When SiHClI → SiClI + H (gas phase) is calculated with PBE0-D3(BJ)//ωB97X-D3(BJ) (remark: not checked against measurements), the bond dissociation energy at 0 K is 2.11 eV.
When the gas-phase dissociation GaMe(NEt2) → Ga(NEt2) + CH3 is calculated with ωB97M-V//ωB97X-D3(BJ) (remark: not checked against measurements), the bond dissociation energy at 0 K is 1.05 eV.